Calculated properties

Compound  Symmetry  Case  Method  Remark  Result
CoCp(CO) adsorbed on Si-terminated CoSi2(111)  -  -  rev-vdW-DF2  -  shortest Co-Si distance (adsorbate Co, surface Si) 2.30 angstrom; shortest Co(adsorbate)–Co(surface) bond length 2.44 angstrom; shortest C-Si distance (adsorbate C, surface Si) 2.02 angstrom; shortest C-Co distance (adsorbate C, surface Co) 1.94 angstrom; length of the longest Co-C bond within the adsorbed species 2.36 angstrom; d_max(C-C) within the adsorbate 1.50 angstrom
Mo(CH3NCH2)* on Mo(110)  -  -  optB88-vdW//rev-vdW-DF2  the same calculation in rev-vdW-DF2 missed its lab check  formation energy (reference phases: Mo(s), CH4(g), NH3(g), H2(g)) 1.67 eV
free-standing ZrO2 slab (parent phase: polar orthorhombic Pca21, orientation: (001), cation layers: 6)  -  polar along c, added F⁻/H⁺ ion pairs at 1 per 27 Å² cell, anion on the positive face and cation on the negative  r²SCAN+rVV10  not checked against measurements  surface stress σs parallel to the 5.06 Å side of the cell (+ tensile, − compressive) 1.72 N/m; surface stress component perpendicular to the 5.06 Å axis (positive in tension) -0.70 N/m; absolute value of the shear surface stress τxy with x parallel to the 5.06 Å lattice vector 2.19 N/m
amorphous phase of In-Ga-Zn-O with 1:2:1 cation stoichiometry  -  O atom (bonded to 3 Ga at 1.83 to 2.08 Å), pristine, quenched model 2  r²SCAN  such values missed their lab check; a learned potential made the glass  ¹⁷O NMR quadrupolar coupling parameter C_Q 5.52 MHz; quadrupolar asymmetry 0.21
non-crystalline InGaZnO4 carrying 6.9 OH per nm² of surface  -  surface Zn atom (bonded to 4 O; 0.8 Å below the adsorbate-free surface's top heavy atom) beside intact adsorbed MgCp2, adsorption density 0.86 nm⁻²  PBEsol ΔSCF on r²SCAN+rVV10 geometries  its lab check passed, but had no case like this; one small patch, and a learned potential made the glass; the surface is metastable, as it has a lower form; partly dissociated, with a bond stretched by over 18%; its calibration, in a metal, may not carry over; a bond of the surface opens  binding energy Eb of the zinc 2p3/2 level with respect to the vacuum level of the surface without adsorbates (calibrated to one measured line) 1026.09 eV
gaseous TiF3  -  name: titanium trifluoride  CCSD(T)//ωB97X-D3(BJ)  a large triples correction  vertical IP 9.76 eV
ordered Ge0.25Si0.75  P-4m2, #115  platinum dopant on a silicon site (PtSi), ordered alloy, 1c site with 4 Si nearest neighbors at an average distance of 2.36 Å  G0W0@r²SCAN + r²SCAN relaxation energies  spin-orbit coupling matters here, and is left out; less sure for a partly filled d or f shell; a charge may not be stable; not converged with the cell's size; not checked against measurements  (2+/1+) charge transition level above the VBM -0.02 eV
P2* on Ru(0001)  -  -  r²SCAN+rVV10//rev-vdW-DF2  the same calculation in rev-vdW-DF2 missed its lab check; a pose with a barely broken bond is lower; some starts fell apart, so it may be short-lived  formation energy ΔEf with respect to gaseous PH3 and H2 -3.79 eV
non-crystalline HfO2 with 6.7 surface OH groups per square nanometer  -  reaction O-H* + HfCp2Me2 → O-Hf(C5H5)2Me* + CH4 (HfCp2Me2 = bis(cyclopentadienyl)dimethylhafnium) at a full inhibitor layer of acetylacetone (enol) (bound by Hacac + OH* → C5H7O2* + H2O; 3.3 per nm²), less one molecule per cell,, supercell area of 1.19 nm²  rev-vdW-DF2//r²SCAN+rVV10  not checked against measurements; one patch of a glass that a learned potential made; the separated products may be too high  reaction energy including product desorption, relative to the separated reactants 0.12 eV
gas-phase dissociative ionization e⁻ + AlMe2(CH2tBu) → AlMe2⁺ + CH2tBu + 2 e⁻  -  -  r²SCAN-D4//ωB97X-D3(BJ)  not checked against measurements  thermochemical threshold Eth(0 K) 9.34 eV
O-vacancy defect with NH added, near the a-HfO2/a-In2O3 heterointerface  -  depth in a-HfO2 = 0.0 Å, relative to interface 1  r²SCAN  one site in one model; a lower structure may be missing; not checked against measurements  energy gained on binding a free NH radical with the Fermi level at the bottom of the amorphous In2O3 conduction band 2.93 eV
molybdenite (molybdenum disulfide)  P63/mmc, #194  carbon dopant on a sulfur site (CS)  DD-RSH-CAM  -  luminescence band width at 300 K for capture of an electron by the defect with charge 0 0.19 eV
zinc-blende Si0.5Ge0.5  F-43m, #216  carbon–hydrogen defect pair (C_{Si}–H_{i}), an ordered alloy, charge 0, spin 1/2, about C3v symmetry, nucleus: C with 1 H at 1.11 Å and 3 Ge at 2.05 Å, part of the defect, 3.27 Å from the atom with the most spin  r²SCAN on HSE06 geometries  in a test radical the isotropic part was over 25% off the all-electron value  ¹³C isotropic hyperfine parameter a_iso 108 MHz; axial component b of the carbon-13 hyperfine tensor (A∥ = a + 2b) 6.39 MHz
reaction of AlH(CH3)2 with SiHCl3 to form AlH(SiCl3)(CH3) and CH4 in the gas phase  -  -  ωB97X-D3(BJ)  -  singlet TS entropy relative to isolated reactants (T = 298 K, p = 1 bar) -161.2 J/(mol K); zero-point energy correction to the activation enthalpy from separated reactants (singlet pathway) 1.1 kJ/mol
gaseous Ag(PMe3)  -  name: (trimethylphosphine)silver  ωB97X-D3(BJ)  -  R_Ag–P 2.487 angstrom
free pair of neutral manganese and tungsten atoms  -  ΔE = E_pair − ΣE_atom, lowest electronic state identified  scalar-relativistic PBE0  not checked against measurements; lacks spin-orbit coupling, which matters here  V(r = 1 Å) 122.4 eV; V(r = 1.1 Å) 70.90 eV; V(r = 1.2 Å) 40.53 eV; V(r = 1.3 Å) 22.53 eV; V(r = 1.4 Å) 12.19 eV; V(r = 1.5 Å) 6.477 eV
Si_Al substitutional defect at the coincidence-site interface of RuAl(110) and Ta-terminated WC-structured TaN(0001)  -  one impurity atom per 1.51 nm², near-coincidence match of 6:10 surface cells, in-plane rotation 24.7°, misfit accommodated by straining TaN 1.6% and -0.5%  RPBE  the same calculation in r2SCAN missed its lab check; an idealized interface, with no sites tried inside the TaN; the conductor would break within itself first  Rice-Wang ΔW_sep per solute, solute retained on the cleaved RuAl surface (< 0 embrittling) 0.10 eV
amorphous oxide of In and Ga in the atomic ratio 1:5  -  Ga atom (bonded to 5 O; 3.99 Å from the defect) at an O vacancy holding one H (charge +1; as H on metal; the missing O was bonded to 3 Ga; nearest metals Ga at 2.0 Å, Ga at 2.2 Å, Ga at 2.7 Å, Ga at 3.0 Å and Ga at 3.3 Å)  LAK on r²SCAN geometries  such values missed their lab check; a learned potential made the glass; includes a lasting rearrangement of the glass  C_Q(⁷¹Ga) 26.9 MHz
alpha-quartz silica  P3221, #154  fluorine–hydrogen defect pair (F_{i}–H_{i}), charge -1, spin 1/2, about C1 symmetry, nucleus: Si with 4 O at 1.66 to 1.72 Å and 1 F at 1.70 Å, 2.18 Å from the atom with the most spin  r²SCAN on HSE06 geometries  this charge is never the stable one; the isotropic part lacks core polarization  Si-29 contact hyperfine constant 17.5 MHz; ²⁹Si dipolar hyperfine coupling T (A∥ = a_iso + 2T) -0.70 MHz
H2S adsorbed on a free monolayer of h-BN  -  coverage 0.74 per nm², intact  r²SCAN+rVV10  -  surface distortion energy 0.00 eV; energy cost of distorting the adsorbate from its free geometry to its adsorbed geometry 0.00 eV; adsorbate-slab interaction energy, excluding deformation energies -0.17 eV; nonlocal correlation contribution to the adsorption energy (dispersion) -0.10 eV; ZPE change on adsorption 0.03 eV; highest harmonic vibrational frequency of the adsorbate 2700 1/cm
gas-phase reaction MoEt5 → MoHEt4 + C2H4  -  -  r²SCAN-D4//PBE0-D3(BJ)  not checked against measurements  298 K reaction enthalpy 92.5 kJ/mol
aqueous oxidation of the Si-H bond of SiH(SiH3)2-H (a cluster model of silicon) by H2O2 with HF  -  3 more explicit waters, c(etchant) = 1 mol/L, etchant preassembled, oxidation in one step  PBE0-D3(BJ)/SMD//B3LYP-D4  this method missed its lab check  free energy of the pre-reaction complex with respect to the isolated reactants at 25 °C 26.3 kJ/mol; Gibbs free energy of activation relative to the separated reactants at 25 °C (Si–O and H–O forming, Si–H and O–O breaking, 2 H transferred) 135.3 kJ/mol; product-complex free energy at 25 °C, referenced to the free reactants -386.5 kJ/mol
free pair of neutral oxygen and zirconium atoms  -  lowest electronic state found, unrestricted calculation  scalar-relativistic ωB97M-V  unlike r2SCAN's  difference between the numbers of majority- and minority-spin electrons at 0.7 Å 2; difference between the numbers of majority- and minority-spin electrons at 0.8 Å 2; difference between the numbers of majority- and minority-spin electrons at 1.2 Å 0.00; difference between the numbers of majority- and minority-spin electrons at 1.3 Å 0.00; difference between the numbers of majority- and minority-spin electrons at 1.4 Å 0.00; difference between the numbers of majority- and minority-spin electrons at 1.5 Å 0.00
cleavage of free SiHBrI⁺ into SiHI and Br with the charge retained on the Br fragment  -  -  ωB97M-V//ωB97X-D3(BJ)  not checked against measurements  dissociation energy (T = 0 K) 6.75 eV